At the r²SCAN level, ordered AlAs<sub>0.5</sub>P<sub>0.5</sub> [C222, no. 21] shows a min. optical phonon freq. at Γ (imag. as negative) of 107.5 cm^-1, a lattice thermal conductivity at 300 K, averaged over x, y and z of 43.70 W/(m K) and a direction-averaged lattice contribution to the thermal conductivity at 300 K with every element isotopically pure of 43.70 W/(m K).
At the PBEsol level, LaScCu2O2Te2 [P4mm] shows a computed E<sub>g</sub> (direct) of 0.984 eV.